When Nb4VN5 in I4/m, No. 87 is calculated with PBEsol, the lattice constant a is 6.860 Å, the lattice constant c is 4.316 Å, the density is 8.053 g/cm³ and the mean distance to the nearest neighbour is 2.118 Å.
We ran PBEsol on fluorite-type purple plague (external pressure of 8 GPa) and found that its density of states within about 0.2 eV of the Fermi level is 0.292 states/eV per atom, its mean Fermi velocity is 10.97 10⁵ m/s and its melting point is 1123 K. When AuAl2 (CaF2 type, Fm-3m) at ambient pressure is measured, the melting point is 1060 °C.
When Ba2TiSnO6 in Fm-3m is calculated with SevenNet-l3i5+D3(BJ) (machine-learned potential), the energy of formation is -2.76 eV/atom.
We ran LDA on ordered HgCl0.5I0.5 in I4mm, No. 107 (uniaxial [110] strain of +2%) and found that its lowest optical phonon at the zone centre (negative if imaginary) is 22.31 cm⁻¹.
We ran r2SCAN on GaAlNSb in Pmm2, No. 25 and found that its density of states within about 0.2 eV of the Fermi level is 0.272 states/eV per atom and its mean Fermi velocity is 7.852 10⁵ m/s.
When AgCo in P-6m2, No. 187 is calculated with EAM (force field), the lowest optical phonon at the zone centre (negative if imaginary) is 107.3 cm⁻¹.
We ran EAM (force field) on Al3Ni in Pm-3m, No. 221 and found that its longitudinal speed of sound in a polycrystal is 6.383 km/s, its transverse speed of sound in a polycrystal is 3.310 km/s and its elastic Debye temperature is 443.4 K.
When FeNi2 in Cmmm, No. 65 is calculated with SevenNet-0 (machine-learned potential), the energy relative to the I4/mmm order is -42.94 meV/atom.
We ran SevenNet-l3i5 (machine-learned potential) on PtNiGe in I-4m2, No. 119 and found that its energy of formation is -0.29 eV/atom.
We ran optB86b-vdW on C40 vanadium disilicide in P6_222, No. 180 and found that its density of states within about 0.2 eV of the Fermi level is 0.579 states/eV per atom.
We ran PW91 on Nb2Cr2CN in P4mm, No. 99 (uniaxial [100] strain of +3%) and found that its density of states within about 0.2 eV of the Fermi level is 0.459 states/eV per atom.
When ε-FeSi-type nickel monosilicide is calculated with r2SCAN, the density of states within about 0.2 eV of the Fermi level is 0.307 states/eV per atom.
We ran PBE on Ni2CuSn in Amm2, No. 38 ([010]–[001] shear strain: +2.25%) and found that its mean distance to the nearest neighbour is 2.571 Å, its shortest distance from Sn to its first shell of neighbours is 2.637 Å and its longest distance from Sn to its first shell of neighbours is 2.744 Å.
When ordered In0.5Al0.5P in P-4m2, No. 115 (under uniaxial strain of -3% in the [001] direction, other dimensions fixed) is calculated with MACE-MPA-0 (machine-learned potential), the lowest optical phonon at the zone centre (negative if imaginary) is 104.6 cm⁻¹.
We ran PBE+D3(BJ) on SnTiN2Cl2 in Pmm2, No. 25 (remark: without LO-TO splitting) and found that its top optical phonon is 785 cm-1.
We ran PBE+D3(BJ) on MoSSe in P-6m2 and found that its density is 6.223 g/cm³, its mean distance to the nearest neighbour is 2.463 Å, its lattice constant a is 3.209 Å, its lattice constant c is 12.38 Å and its mean distance from the Mo site to its 6 nearest neighbours is 2.463 Å.
When In2AlPAs2 in I-4m2 is calculated with LDA (remark: without LO-TO splitting), the top optical phonon is 362 cm-1.
When HfSi4C5 in P3m1, No. 156 is calculated with PBEsol, the volume is 11.3 Å³/atom.
We ran PBEsol on In2AlP2As in P-3m1, No. 164 and found that its density of states within about 0.2 eV of the Fermi level is 0.427 states/eV per atom.
When HfSi3O8 in P2/m is calculated with r2SCAN+D3(BJ)-ATM, the shear modulus (Hill average) is 178.4 GPa, the Young's modulus (Hill average) is 444.2 GPa, the Poisson's ratio (Hill average) is 0.245, the longitudinal speed of sound in a polycrystal is 9.306 km/s and the transverse speed of sound in a polycrystal is 5.410 km/s.
We ran PBEsol on Sc2GaN3 in P-3m1 (on the lattice of Sc2AlN3) and found that its calculated band gap is 0.72 eV.
When CuAsTe2 in P-4m2 is calculated with PBEsol, the energy of formation is 0.11 eV/atom.
We ran PBE on LiScTa in P63/mmc and found that its lattice constant a is 4.920 Å, its lattice constant c is 5.343 Å, its density is 6.903 g/cm³ and its mean distance to the nearest neighbour is 2.672 Å.
When ordered Sn0.5Ge0.5 in Imm2, No. 44 (under biaxial strain of +2.4% in the (100) plane, other dimensions fixed) is calculated with PET-MAD-S 1.6 (machine-learned potential), the energy relative to the unstrained cell is 11.37 meV/atom and the mean in-plane stress, positive in tension is 2.523 GPa.